Calculated properties

Q: What does r2SCAN-D4//ωB97X-D3(BJ) give for the gas-phase dissociative electron attachment e⁻ + FeCpH → FeCp + H⁻ (remark: not checked against measurements; a ground state's spin is unsure)?
A: The thermochemical threshold energy at 0 K is 2.41 eV.

Task: estimate the CCSD(T)//ωB97X-D3(BJ) result for the gas-phase dissociative electron attachment e⁻ + HNiPr2 → NHiPr + iPr⁻ (parent molecule: diisopropylamine) (remark: not checked against measurements).
Answer: thermochemical threshold energy at 0 K 3.69 eV